First-principles data

* a-HfO2 between two Ti3AlC(001) contacts, model's 16 C atoms bonded to six Ti in the electrode in a stack: PBEsol on r2SCAN geometries (remark: atoms' shifts narrowly missed their lab check; one small model of the interface; the stack's own moments are left out) mean initial-state C 1s binding-energy shift (relative to the mean line inside the electrode) 0.00 eV, lowest initial-state C 1s binding-energy shift (relative to the mean line inside the electrode) -0.06 eV, highest initial-state C 1s binding-energy shift (relative to the mean line inside the electrode) 0.06 eV
* W (110), bare, reaction HfCp(NMe2)3 → C11H22HfN3* + H* (by C-H scission; HfCp(NMe2)3 = (cyclopentadienyl)tris(dimethylamido)hafnium) at a full inhibitor layer of thiophene (bound by thiophene → C4H4S*; 2.7 per nm²), at a gas pressure of 10 Pa, in a 1.48 nm² simulation cell: transition-state theory on rev-vdW-DF2//r2SCAN+rVV10 (remark: not checked against measurements; a product has no bond to the surface, and might desorb; assumes that the H is carried off; with estimated vibrations) log10 of the net rate per site in s⁻¹, ignoring competing reactions (150 °C) -9.0, log10 of the net rate per site in s⁻¹, ignoring competing reactions (250 °C) -8.6, log10 of the net rate per site in s⁻¹, ignoring competing reactions (350 °C) -8.4
* gaseous SiF3(dmp)⁺, doublet, rearranged, cation of: (3-dimethylaminopropyl)trifluorosilane: ωB97X-D3(BJ) Hirshfeld charge on the Si atom 0.60 e, least positive Hirshfeld charge on one F atom -0.18 e, most positive Hirshfeld charge on one F atom -0.16 e, Hirshfeld spin population on the Si atom 0.00, Hirshfeld spin population on each F atom 0.00
* BAs in F-43m, No. 216, three-layer twin on (111), for the pair of bounding faces: PBEsol on r2SCAN geometries step in an electron's potential energy across the fault (going towards the cation face) -0.056 eV
* gaseous [ZnCl2]2, name: zinc dichloride dimer: B2GP-PLYP-D3(BJ)//ωB97X-D3(BJ) vertical ionization energy 11.35 eV
* the reaction AlH(Me-amd)* → Al(Me-amd)* + H* on Rh(111), Me-amd: N,N'-dimethylacetamidinate: optB88-vdW//rev-vdW-DF2 (remark: this method puts whole depositions too far uphill) reaction energy (each species adsorbed separately) 0.02 eV
* (111) surface of iridium with 25% of its fcc hollows occupied by oxygen in a 2×2 superstructure, O atom (bonded to 3 Ir of the surface) of reacted N2O (split into N2 (on Ir) and O (on Ir)), coverage = 0.98/nm2: r2SCAN ΔSCF on r2SCAN+rVV10 geometries (remark: not checked against measurements; other products may be lower) core-level O 1s binding-energy shift (relative to O bonded to N in gaseous N2O, after adding the adsorbate-free surface's work function) -6.26 eV, initial-state part of the O 1s shift (relative to O bonded to N in gaseous N2O, after adding the adsorbate-free surface's work function) -0.24 eV, final-state (screening) part of the O 1s shift (relative to O bonded to N in gaseous N2O, after adding the adsorbate-free surface's work function) -6.02 eV
* hydroxylated α-Al2O3(0001) with 15.3 bridging OH/nm², reaction O-H* + BCl3 → O-BCl2* + HCl (first ligand exchange), 1.37 nm² supercell: rev-vdW-DF2//r2SCAN+rVV10 (remark: r2SCAN+rVV10 missed its lab check on barriers; other bonds change too) reverse barrier (from the adsorbed products) 0.21 eV, overall barrier (largest rise from any state to a later one, desorption included) 0.71 eV
* amorphous indium gallium zinc oxide with an atomic ratio of In:Ga:Zn = 1:3:6, O atom (bonded to 1 In, 1 Ga and 2 Zn; 3.74 Å from the defect) at an O vacancy holding one H (charge +1; as H on metal; the missing O was bonded to 1 In, 2 Ga and 1 Zn; nearest metals Ga at 1.8 Å, Zn at 1.9 Å, In at 2.6 Å, Ga at 2.9 Å and Ga at 3.3 Å): HSE06 on r2SCAN geometries (remark: such values missed their lab check; a learned potential made the glass; includes a lasting rearrangement of the glass) quadrupole coupling C_Q of ¹⁷O 3.63 MHz
* diamond cubic Si in Fd-3m, interstitial Co, charge +1, spin 1, about Td symmetry, nucleus: Si with 4 Si at 2.35 to 2.39 Å and 1 Co at 2.43 Å, 2.43 Å from the atom with the most spin, mean of 4 alike: PBEsol on HSE06 geometries (remark: the isotropic part lacks core polarization) isotropic ²⁹Si hyperfine coupling a -4.07 MHz, axial ²⁹Si hyperfine coupling b (A∥ = a + 2b) 2.11 MHz
* Mo((CH3)3CN)2(CH3)Cl adsorbed on Mo(110): rev-vdW-DF2 (remark: a ligand is bound by another atom than usual) Mo-H bond length within the adsorbate 2.16 Å, C-H bond length within the adsorbate 1.15 Å, longest C-C bond length within the adsorbate 1.54 Å, longest C-N bond length within the adsorbate 1.52 Å, Mo-N bond length within the adsorbate 2.14 Å, Mo-Cl bond length within the adsorbate 2.63 Å
* gas-phase reaction Mg(acac)2(py) → Mg(acac)2 + pyridine, acac: acetylacetonato, py: pyridine: r2SCAN-D4//PBE0-D3(BJ) (remark: not checked against measurements) bond dissociation enthalpy at 298 K 62.7 kJ/mol
* β-Si3N4(0001) with NH2 and NH coverages of 6.0 and 6.0 nm⁻², band of the rock of NH2 bonded to Si (the higher in wavenumber of 2 such; one mode per cell) at the reacting site after the step N-H* + HfCp(NMe2)3 → N-Hf(C5H5)(NMe2)2* + HNMe2, 1.5 nm² surface cell: PBEsol (remark: such values missed their lab check in r2SCAN+rVV10; the product may have lower forms) harmonic wavenumber 927 cm-1
* the reaction 3 Ir(CH2CHCH2)(CO)3(g) + 15 SiH2I2(g) → Ir3Si5(s) + 10 SiHI3(g) + 3 CH3CHCH2(g) + 9 CO(g) + 17/2 H2(g): ωB97M(2) with measured sublimation enthalpies and rev-vdW-DF2's formation energy of the solid (remark: the same calculation in ωB97M-V missed its lab check) reaction enthalpy at 298 K -1.59 eV
* isolated neutral Fe–Mo atom pair, lowest state found, impact parameter b = 0, vs. Ecm: scalar-relativistic ωB97M-V (remark: not checked against measurements) distance of closest approach (at 1000 eV) 0.596 Å, distance of closest approach (at 3000 eV) 0.4159 Å
* hydrolytic Si–O cleavage facilitated by aqueous F⁻ in a Si(OSiH3)(OH)2-OSiH3 cluster representing SiO2, microsolvated by 3 extra waters, 1 mol/L etchant, associative route: ωB97M-V/SMD//B3LYP-D4 (remark: this method missed its lab check) electronic energy of the reactant complex relative to the separated reactants -60.9 kJ/mol, electronic energy of the first transition state relative to the separated reactants (Si-O forms) -23.7 kJ/mol, electronic energy of the first intermediate relative to the separated reactants (adduct) -29.6 kJ/mol, electronic energy of the second transition state relative to the separated reactants (H transfer) -11.8 kJ/mol, electronic energy of the second intermediate relative to the separated reactants (adduct) -17.7 kJ/mol, electronic energy of the third transition state relative to the separated reactants (H transfer) -4.7 kJ/mol
* InGaZnO4 in a low-density amorphous state at 4.75 g/cm³, In atom (bonded to 4 O and 1 H; to 6 O without the defect; 2.17 Å from the defect) at an O vacancy holding two H (charge 0; as two H on metals; the missing O was bonded to 2 In and 1 Ga; nearest metals Ga at 1.9 Å, In at 2.3 Å, In at 2.3 Å, In at 3.5 Å and Zn at 4.0 Å): r²SCAN (remark: not checked against measurements; a learned potential made the glass; with the core hole its sign may differ) initial-state In 1s binding-energy shift (relative to its element's mean in the defect-free film) 0.43 eV, initial-state In 1s binding-energy shift (relative to the same atom without the defect) 0.55 eV
* Al5Mo in R-3c, No. 167, chemical (antisite) disorder, chemical long-range order 0.74 on a scale from 0 for random to 1 for ordered, stationary atoms, mean over directions: r2SCAN + Kubo-Greenwood on PBEsol geometries (remark: not checked against measurements) residual resistivity 227 μΩ cm
* CN on the (10-11) surface of ruthenium: optB88-vdW//rev-vdW-DF2 (remark: the same calculation in rev-vdW-DF2 missed its lab check) formation energy (against CH4(g), NH3(g) and H2(g)) 1.13 eV
* TiSi2 in Fddd, No. 70, Ru replacing Ti at a stacking fault with (001) fault plane, shift vector 1/4[110], axes chosen so that b is shortest, a intermediate and c longest: r²SCAN Bader charge of Ru (on the site nearest the fault plane) -0.66 e, distance from Ru to its nearest atom (on the site nearest the fault plane) 2.532 Å, Bader charge of Ru (far from the fault) -0.67 e, distance from Ru to its nearest atom (far from the fault) 2.528 Å, relaxation volume (far from the fault) -5.6 Å³
* amorphous indium gallium zinc oxide with an atomic ratio of In:Ga:Zn = 4:2:3, O atom (neighbours Zn at 2.00 Å (which has 5 O), In at 2.10 Å (4 O), In at 2.30 Å (5 O), In at 2.31 Å (5 O); 2.6 Å from the defect) at an O vacancy (charge 0; the missing O was bonded to 1 In, 1 Ga and 1 Zn; nearest metals Ga at 1.6 Å, Zn at 1.7 Å, In at 2.3 Å, In at 3.0 Å and Zn at 3.1 Å): LAK ΔSCF on r2SCAN geometries (remark: not checked against measurements; a learned potential made the glass) core-level O 1s binding-energy shift (relative to its element's mean in the defect-free film) -0.04 eV
* gas-phase reaction BH2(NEtMe) → BH + HNEtMe: PBE0-D3(BJ) (remark: not checked against measurements; the saddle lies below the separated products) activation enthalpy at 298 K (one step) 433.6 kJ/mol, activation entropy at 298 K and 1 bar (one step) -2 J/(mol K)
* Hf0.5Zr0.5O2 in the tetragonal P42/nmc structure with Sc replacing 6.25% of the cations and F replacing 3.12% of the anions, fully relaxed, single Hf15Zr15Sc2O62F2 SQS: HSE06 on r2SCAN+rVV10 geometries (remark: the same calculation in r2SCAN+rVV10 missed its lab check) energy relative to the polar Pca21 phase 56.6 meV per formula unit
* silylated SiO2 (α-cristobalite, (101) face) with 2.4 –OSi(CH₃)₃ and 2.4 residual OH per nm², surface O atom (bonded to H and Si, and to Hf of the adsorbate; 3.3 Å below the adsorbate-free surface's top heavy atom) beside intact adsorbed HfF4, coverage = 0.61/nm2: r2SCAN on r2SCAN+rVV10 geometries (remark: one of several forms of this termination) Bader charge of O (ground state) -1.48 e, Bader charge of O (with the core hole, counting its charge) -0.90 e
* Si–Si bond-breaking reaction between OH⁻ and Si(GeH3)(SiH3)(OH)-SiH3, a cluster model for SiGe, in water, microsolvated by 3 extra waters, 1 mol/L etchant, associative route: ωB97M-V/SMD//B3LYP-D4 (remark: this method missed its lab check) Gibbs energy of the product complex relative to the separated reactants (25 °C) -98.4 kJ/mol
* the gas-phase reaction Hf(CH3)2Cp2 + Si(O)(OSiH3)3 → Hf(CH2)(CH3)Cp2 + Si(OH)(OSiH3)3, second reactant: a molecular model of a non-bridging oxygen, which is an Si-O radical; surface modeled: silica: PBE0-D3(BJ)//ωB97X-D3(BJ) (remark: not checked against measurements) reaction enthalpy at 298 K -100.9 kJ/mol
* rhombohedral YOF in R-3m, P on F's site, in the growth that favours it most, with chemical potentials relative to the elements of -0.05 eV for P and -4.93 eV for F: r2SCAN with HSE06 band edges (remark: not checked against measurements) formation energy with Fermi level at valence band top (charge +2) -1.67 eV, formation energy with Fermi level at valence band top (charge +1) 1.84 eV, formation energy with Fermi level at valence band top (charge 0) 5.19 eV, formation energy with Fermi level at valence band top (charge -1) 9.14 eV, formation energy with Fermi level at valence band top (charge -2) 13.31 eV, formation energy with Fermi level in mid gap 4.97 eV
* CoSi2 in Fm-3m, No. 225, freestanding 1.84-nm-thick (111)-oriented thin film, 18 atomic layers, Si termination top and bottom, bulk-truncated d12(Si–Co) = 0.77 Å, ordered H adatoms (8.2 nm⁻²) on the top face only: r²SCAN relaxed interlayer spacing (layers 1 and 2 from the top) 0.457 Å, relaxed interlayer spacing (layers 2 and 3 from the top) 0.913 Å, relaxed interlayer spacing (layers 3 and 4 from the top) 1.500 Å
* gas-phase oxidative addition of SiH2Cl2 to RhCl(PF3) to form Rh(SiH2Cl)Cl2(PF3): ωB97X-D3(BJ) activation entropy at 298 K and 1 bar (from separated reactants, triplet path) -167.7 J/(mol K), zero-point contribution to the activation enthalpy (from separated reactants, triplet path) 1.8 kJ/mol
* aqueous Si-N bond scission in Si(NHSiH3)2(OH)-NHSiH3 (a cluster representing silicon nitride) by H3PO4 in the presence of H3O⁺, 3 further explicit waters, etchant at 1 mol/L, its parts already together, a second alternative to the lowest path found, associative path: LC-ωPBE-D3(BJ)/SMD//B3LYP-D4 (remark: this method missed its lab check; ωB97M-V's Si-N barriers are far below those from measured etch rates) Gibbs energy barrier at 25 °C (largest rise from the reactants or any minimum reached first) 39.0 kJ/mol
* a-HfO2/a-InGaZnO4 stack, Ga atom (bonded to 3 O at 1.87 to 1.94 Å and 1 In at 2.70 Å; 1.7 Å from the defect's centre; 6.8 Å into the amorphous InGaZnO4 from the interface) at an O vacancy (charge 0; 5.2 Å into the amorphous InGaZnO4 from the interface) in a stack: r2SCAN ΔSCF on HSE06 geometries (remark: atoms' shifts narrowly missed their lab check; one small model of the interface) core-level Ga 2p binding-energy shift (relative to the same atom without the defect) -0.48 eV
* 3C-SiC (F-43m) with Ga on 3.12% of the C sites (1.5×10²¹ cm⁻³), periodic array of neutral dopants, at the undoped r2SCAN lattice, no spin-orbit coupling: LAK on r2SCAN geometries (remark: not checked against measurements; the valence band edge is ill-defined) computed mean energy of the lowest minority-spin impurity band in the gap (above the valence band edge) 0.94 eV, computed bottom of the lowest minority-spin impurity band in the gap (above the valence band edge) 0.78 eV, computed top of the lowest minority-spin impurity band in the gap (above the valence band edge) 1.41 eV, filling of the lowest minority-spin impurity band in the gap 96 %, share on Ga of the lowest minority-spin impurity band in the gap 31 %, share on Ga's neighbors of the lowest minority-spin impurity band in the gap 28 %